Calculated properties

MACE-MPA-0 (machine-learned potential) predicts that Al substituting for In in AuAg9In2 [P4/mmm] (1 in 4) has a substitution energy E_sub of 0.04 eV.
RPBE predicts that orthorhombic TaMo2(1 0 0) surface [Fmmm] (4.8 Å thick layer) has a computed band gap of 0.00 eV.
DFT-HSE06 predicts that a two-dimensional crystal of monoclinic ordered Mg0.5Cd0.5ClBr [Cm] (2-layer stack) (remark: doubtful) has an ionization energy of 8.08 eV.
PBE+D3(BJ) gives Sb substituting for Se in ScVSe2Te2 [P-6m2] (1 in 8) a substitution energy E_sub of 1.43 eV.
rSCAN predicts that In substituting for Mg in CsMgF3 [Pm-3m] (25% In) has a net magnetic moment of the simulation cell (spin only) of 1 μB and a largest local magnetic moment (spin contribution) of 0.359 μB.
PBE+D3(BJ) predicts that substitutional mercury on the indium site in trigonal ordered In0.25Ga0.75Se0.75S0.25 [P3m1] (substitution level 1/4) (remark: doubtful) has a net magnetic moment of the simulation cell (spin only) of 0.180 μB and a largest local magnetic moment (spin contribution) of 0.011 μB.
DFT-PBE gives orthorhombic ordered CdSe0.8Te0.1S0.1 [C222] an electron band mass of 0.05 m_e.
DFT (LDA) predicts that orthorhombic ordered Cd0.75Zn0.25S0.5Se0.5 [Cmm2] has an a-axis length of 8.145 Å, a unit-cell edge length b of 8.204 Å, a c-axis length of 5.782 Å, a density of 5.370 g/cm³, a nearest-neighbor distance averaged over all atoms of 2.419 Å and an average distance d_avg from S to the 4 nearest atoms of 2.464 Å.